We ran RPBE on ordered InP0.25As0.25Sb0.5 (space group P3m1, #156) (-2.25% biaxial strain in the (0001) plane, other dimensions held) and found that its E(ε) − E(0) is 10.67 meV/atom and its mean in-plane stress (negative in compression) is -2.379 GPa.
We ran RPBE on inverse Heusler Mn2CoSi (space group F-43m, #216) (remark: doubtful) and found that its computed band gap is 0.00 eV.
We ran DFT (PBEsol) on YScInN3 (space group Cmmm) and found that its lattice parameter a is 4.684 Å, its b-axis lattice constant is 14.02 Å, its unit-cell edge length c is 4.668 Å, its density is 6.299 g/cc and its mean nearest-neighbour (NN) spacing is 2.287 Å.
When Fe2Co5Pt3 (space group P3m1) is calculated with DFT-LDA, the net magnetization is 1.35 μB/atom.
We ran DFT (PBE) on Ba2HfNbO6 (space group P4/mmm, #123) (at 8 GPa) and found that its DOS near E_F (about ±0.2 eV) is 0.207 states/eV per atom.
We ran DFT (PBE) on InNO4 (space group P3221, #154) (-3% uniaxial strain along [11-20]) and found that its mean transverse normal strain is 0.771 %.
When ordered Hg0.5Cd0.5Se0.5Te0.5 (space group Pmm2, #25) (-1.5% biaxial strain in the (010) plane) is calculated with HSE06 hybrid DFT, the computed E_g (direct) is 0.513 eV.
We ran DFT (PBEsol) on Nb2S5 (space group Pmm2) and found that its density is 3.718 g/cc, its mean nearest-neighbour (NN) spacing is 2.331 Å, its lattice parameter a is 4.653 Å, its b-axis lattice constant is 8.852 Å, its unit-cell edge length c is 7.506 Å and its average S-site bond length (first coordination sphere) is 2.386 Å.